Calculated properties

* BaPrMn<sub>2</sub>O<sub>5</sub> (space group #123): r2SCAN+U elastic stiffness C11 257 GPa, elastic stiffness C12 138 GPa, elastic stiffness C13 62.0 GPa, elastic stiffness C33 181 GPa, elastic stiffness C44 61.7 GPa, elastic stiffness C66 111 GPa
* Ti2NbO6 (space group P-31m): r2SCAN+U computed minimum vertical gap between the valence and conduction bands 0.57 eV
* Na2NpN3 (space group C2/m): HSE06 hybrid DFT computed VBM–CBM gap 2.05 eV
* K<sub>2</sub>VF<sub>6</sub> (space group #12): r2SCAN+U hole eff. mass (4° from a) 9.0 m_e, hole effective mass at 4° from the c* axis 13 m_e, m<sub>h</sub>* (∥ b) 14 m_e